At the HSE06 (relaxed in HSE06) level, H2 as a molecular interstitial in an amorphous InGaZnO4 model obtained by cooling at 270 K ps⁻¹ (average over sites adjacent to voids) (remark: a learned potential made the glass; not checked against measurements) shows a lowest single-jump migration energy Em of H2 (charge 0) of 0.68 eV and a minimum activation energy for one-step splitting of H2 into one metal-bonded H and one OH group at charge 0 of 0.49 eV.